Crystal	Symmetry	Case	Functional	Remark	Result
amorphous Al2O3 with a surface OH density of 7.2 nm⁻²	-	Cl atom (in Cl3Ti; bonded to Ti; one of 3 alike) of the adsorbed product of the step O-H* + TiCl4 → O-TiCl3* + HCl, 0.90 nm⁻² coverage	PBEsol ΔSCF on r2SCAN+rVV10 geometries	not checked against measurements; one small patch, and a learned potential made the glass; the surface is metastable, as it has a lower form; the product may have lower forms	Cl 2p3/2 core-electron binding energy shift (ΔCEBE) relative to Cl bound to Ti in an isolated TiCl4 molecule -1.92 eV
bare rutile SnO2(110)	-	ordered monolayer of the phosphonic acid C11H26NO3P (R-PO(OH)2 → RPO3H* + H*, R = 11-aminoundecyl, H* on a surface anion), 2-molecule cell, 3.11 molecules/nm²	rev-vdW-DF2	this kind of calculation missed its lab check; sensitive to the slab's thickness; a proton has passed between the heads, so the equation gives their average form	monolayer thickness (top atom of the uncoated surface to top atom of the molecules, excluding H) 10.0 Å
cubic BN	-	complex of a missing boron atom and sulfur incorporated on the nitrogen sublattice, in the q = -2 charge state	r²SCAN	-	mean Bader charge on 3 N atoms at 2.0 Å from the defect centre -2.19 e; mean Bader charge on 3 B atoms at 2.2 Å from the defect centre 2.08 e; mean Bader charge on 6 B atoms at 2.6 Å from the defect centre 2.20 e; mean Bader charge on 3 B atoms at 3.1 Å from the defect centre 2.20 e
CuAu-I ordered InGaAs2	-	silver incorporated on the gallium sublattice, (001) layers occupied alternately by In and Ga (in practice a mostly random solid solution), charge q = 0	r²SCAN	such values missed their lab check; the ground state's spin is unsure; one k-point can split like atoms by about 0.3 eV	initial-state As 3d core-level binding energy shift relative to pristine bulk for an atom 2.6 Å from the defect center (3rd highest value among 3 inequivalent site types at that distance) -0.25 eV; ΔEB(As 3d) relative to the perfect crystal (initial state, mean of 2 atoms 2.6 Å from the defect centre, 2nd highest value among 3 kinds of site there) -0.12 eV; initial-state As 3d core-level binding-energy shift relative to the perfect crystal (single atom 2.6 Å from the defect center, highest value among 3 inequivalent sites at that distance) 0.03 eV
anatase TiO2 with 1 Y for Ti and 1 P for Ti in 16 formula units	-	lowest arrangement found, stress-free, space group Pm, the ideal anatase cell's axes a ≤ b, single domain at 0 K and fixed strain	r2SCAN+rVV10 with PBEsol's Born charges and ε∞	this method missed its lab check; the cell is polar, so this may be a frozen ferroelectric's response	average static dielectric constant 55.2; static dielectric constant along a 90.3; static relative permittivity along the b axis 51.6; static dielectric constant along c 23.6
4H-SiC	P63mc	Ge on Si's site next to a vacancy of C, on the hexagonal site of Si and the quasi-cubic site of C, net spin 0 μB at charge +2 and 1 μB at charge +1	DD-r2SCAN	-	E(2+/+) - E_VBM 1.73 eV; E_CBM - E(2+/+) 1.77 eV
the reaction AlI3* → AlI2* + I* on Al/Sc-terminated Al3Sc(111) precovered with 4.3 N(CH3)2 per nm²	-	1.16 nm² cell	RPBE//rev-vdW-DF2	the layer rearranges into a higher form than its reference, and a lower one may exist; it binds differently on the clean surface	ΔΔE_TS (covered − clean, each vs. gas phase) 2.59 eV
removal of CO from gaseous Fe(CO)4(PF3) to leave Fe(CO)3(PF3)	-	-	r2SCAN-D4//ωB97X-D3(BJ)	not checked against measurements; the double hybrid and the other functionals disagree; a ground state's spin is unsure	bond dissociation energy at 0 K 1.91 eV
W2N	#141	substrate-free layer, 0.79 nm thick, parallel to the (001) plane, 12-layer slab, W termination on both surfaces, cleavage plane 0.14 Å above the next N plane, 300 K, transport along the higher-conductance in-plane ⟨100⟩ direction	PBEsol on rescaled r2SCAN geometries	not checked against measurements	ballistic conductance per unit width for a Fermi level shift of -0.2 eV 8.31 G₀/nm; ballistic conductance per unit width for a Fermi level shift of -0.1 eV 8.53 G₀/nm; ballistic conductance per unit width for a Fermi level shift of +0.1 eV 7.76 G₀/nm; ballistic conductance per unit width for a Fermi level shift of +0.2 eV 7.67 G₀/nm
CoH(PF3)4 adsorbed on Co-precovered (6.1 nm⁻²) Si-terminated CoSi2(111)	-	slab area 1.49 × 10⁻¹⁴ cm² per cell	rev-vdW-DF2	an adsorbed state may be short-lived	net atoms-in-molecules (AIM) charge of the adsorbate -0.34 e; adsorption-induced work function shift Δφ 0.00 eV; upper end of the adsorbate's harmonic vibrational spectrum 1414 cm⁻¹
elementary step CH3OH* → CH3O* + H* on CO-covered Mo(321) with 9.0 preadsorbed CO per nm²	-	slab area 1.11 × 10⁻¹⁴ cm² per cell	harmonic transition-state theory on RPBE//rev-vdW-DF2	the layer has a lower arrangement that the search missed; the layer rearranges into a higher form than its reference, and a lower one may exist; the search may have missed a lower arrangement of the layer	200 °C forward rate constant, log10(k/s⁻¹) 6.2; 300 °C forward rate constant, log10(k/s⁻¹) 7.4; 400 °C forward rate constant, log10(k/s⁻¹) 8.3
NbN	#187	vacancy-assisted chromium migration, substitutional on the Nb site, paired with a Nb vacancy, chemical potentials limited by the elemental phases or spontaneous vacancy formation, competing compounds neglected	RPBE on r2SCAN geometries	the same calculation in r2SCAN missed its lab check; diffusion in real samples may be far faster	activation energy of diffusion with equilibrium vacancies, Nb-rich 5.57 eV; activation energy of diffusion with equilibrium vacancies, N-rich 3.66 eV
Si on Ga's site with added H near the interface of Al2O3 on GaN(0001)	-	interface 1 (Al2O3 on Ga-polar GaN(0001)), 3.5 Å into the GaN	HSE06	one site in one model; the passivant doesn't stay bonded at the defect; its depth differs with its charge; not checked against measurements	energy of reaction for passivation, with the atomic chemical potential fixed by H2 molecules and EF at the centre of the GaN band gap (negative if energy is released) 0.62 eV
Pt	#225	As_Pt at the unstable stacking fault along the 1/6[11-2] slip path on (111)	r²SCAN	-	Bader charge on As at the site closest to the fault plane 0.51 e; nearest-neighbour distance of As at the site closest to the fault plane 2.574 Å; net atomic charge of As from Bader analysis, far from the fault 0.51 e; dNN(As) far from the fault 2.647 Å; relaxation volume Ω_rel in the bulk-like region distant from the fault 1.1 Å^3
a-InGaZnO4 (low density, 5.53 g/cc)	-	O atom (of those within 4 Å) whose 1s level changes most at interstitial H (charge -1)	LAK ΔSCF on r2SCAN geometries	not checked against measurements; a learned potential made the glass; some sites include a lasting rearrangement of the glass; most sites probably have a lower form	O 1s binding energy shift scatter (1σ, 32 sites) 0.33 eV
hydrolytic cleavage of the silicon–germanium bond of the SiGe model compound SiH3-GeH3 by H3O⁺ in aqueous acid	-	with 3 extra water molecules treated explicitly, 1 mol L⁻¹ etchant, direct pathway involving no adduct	LC-ωPBE-D3(BJ)/SMD//B3LYP-D4	this method missed its lab check; the change with temperature is unreliable; probably too high, as the hydronium must stay beside the bond; ωB97M-V's barriers for Ge and SiGe are far above those from measured etch rates	log10 of the pseudo-first-order Eyring rate constant per bond in s⁻¹ at 80 °C and 1 mol/L etchant -14.0; log10 of the pseudo-first-order Eyring rate constant per bond in s⁻¹ at 160 °C and 1 mol/L etchant -10.7
bare Ge(100), with buckled dimers (p(2×2))	-	C atom (in C2H6N; bonded to 3 H and N; one of 2 alike) of the adsorbed product of the step ZrCp(NMe2)3 → Zr(C5H5)(NMe2)2* + NMe2*, coverage 0.78 per nm²	r2SCAN on r2SCAN+rVV10 geometries	the product may have lower forms	C Bader charge (ground state) 0.37 e; final-state Bader charge of C, including the core-hole charge -0.75 e; screening electrons gained by the adsorbate with the core hole (Bader count, which overstates charge transfer) 0.17; difference between the highest and lowest initial-state C 1s shifts of like atoms 0.15 eV
bimolecular gas-phase insertion step SiF2 + YCl3 → Y(SiClF2)Cl2	-	-	PBE0-D3(BJ)//ωB97X-D3(BJ)	the same calculation in ωB97M-V missed its lab check on transition metals' reaction enthalpies; the bond is only partly broken in the product	heat of reaction ΔH at 298 K -84.8 kJ/mol
supported 6-atom Mg cluster on hydroxylated m-HfO2(-111) bearing 2.3 terminal and 2.3 bridging OH groups per square nanometre	-	lowest-energy flat-lying configuration	r2SCAN+rVV10	the flat form isn't level	minimum intra-cluster Mg-Mg bond length 2.89 Å; shortest bond length to surface O 1.98 Å; Q_Bader of the cluster 3.39 e; Hirshfeld net spin population N↑ − N↓ of the cluster 0.4 μB; adhesion energy of the cluster to the support, without cluster relaxation energy (positive = attractive) 5.19 eV
amorphous In-Ga-Zn oxide (In:Ga:Zn = 5:1:6)	-	O atom (bonded to 1 In and 3 Zn; 3.49 Å from the defect) (the lower in coupling of 2 such) at an O vacancy with one H 3.7 Å away (charge -1; as H on metal; the missing O was bonded to 2 In and 2 Zn; the metals nearest to the vacant site are Zn at 1.8 Å, In at 2.0 Å, Zn at 2.3 Å, In at 2.7 Å and In at 3.4 Å)	LAK on r2SCAN geometries	such values missed their lab check; a learned potential made the glass; it may ionize in a larger cell; metals trap two of the electrons, and in HSE06 such forms are almost never as stable as charge +1	¹⁷O quadrupole coupling constant (C_Q) 1.40 MHz
TiI4(ads) on TiSi2(111) (C54 phase, Si-terminated, precovered with N(CH3)2 at 3.7 × 10¹⁴ cm⁻²)	-	slab area 1.36 × 10⁻¹⁴ cm² per cell	r2SCAN+rVV10//rev-vdW-DF2	the same calculation in rev-vdW-DF2 missed its lab check on clean surfaces; an adsorbed state may be short-lived; it binds differently on the clean surface	adsorption energy penalty vs. the clean surface (positive = weaker binding) 0.51 eV
MgO	Fm-3m	Ga on Mg's site next to interstitial H, charge +1, spin 1/2, about C4v symmetry, nucleus: Mg with 6 O at 2.08 to 2.12 Å, 4.46 Å from the atom with the most spin, mean of 4 alike	PBEsol on HSE06 geometries	this charge is never the stable one; the isotropic part lacks core polarization	²⁵Mg isotropic hyperfine coupling constant -4.67 MHz; anisotropic ²⁵Mg hyperfine coupling constant b (A∥ = a + 2b) -0.28 MHz
diffusion of the pair of substitutional S and a vacancy on Si sites along the coincidence interface of C54 TiSi2(001) with Ru(0001)	-	matched at 1:3 surface cells, rotated by 29.9°, Ru strained by 2% and 1.4%, with a the shortest axis and c the longest	r²SCAN	this method missed its lab check; an idealized interface	energy change on moving the defect from bulk TiSi2 to the boundary (negative if energetically favourable) -0.31 eV
non-crystalline In–Ga–Zn oxide with [In]:[Ga]:[Zn] = 1:3:6	-	O atom (neighbours Zn at 1.92 Å (which has 4 O), Zn at 1.99 Å (4 O), Zn at 2.07 Å (5 O), In at 2.14 Å (5 O)), sample 7, generated by quenching, no defect introduced, smeared by 1 eV, energy axis anchored to the peak position measured for ZnO	LAK with a full core hole on r2SCAN geometries	such values missed their lab check; a learned potential made the glass	rising-edge energy at 0.25 Mb in the O K-edge absorption spectrum 531.86 eV; centre of gravity of the oxygen K-edge X-ray absorption spectrum over 528–548 eV 538.61 eV; energy of the 1st of 3 peaks in the oxygen K-edge X-ray absorption spectrum 533.8 eV; energy position of oxygen K-edge XANES peak 2 of 3 536.4 eV; O K-edge absorption peak energy (3rd of 3 peaks) 541.2 eV